HSE06 (relaxed in HSE06) predicts that an O vacancy holding one H in amorphous In-La oxide (In:La = 5:1) (remark: a learned potential made the glass; not checked against measurements; leaves out levels buried in the valence band; some of its traps are shallow in r2SCAN, and may ionise in a larger cell) has a standard deviation over sites of the filled Kohn-Sham defect level (charge -1) of 0.44 eV.

DD-PBE0 gives a single H substituting for one O in amorphous Sn–Zn oxide of composition Sn:Zn = 1:2 (remark: a learned potential made the glass; not checked against measurements; leaves out levels buried in the valence band; some of its traps are shallow in r2SCAN, and may ionise in a larger cell) a standard deviation over sites of the filled Kohn-Sham defect level (charge -1) of 0.56 eV.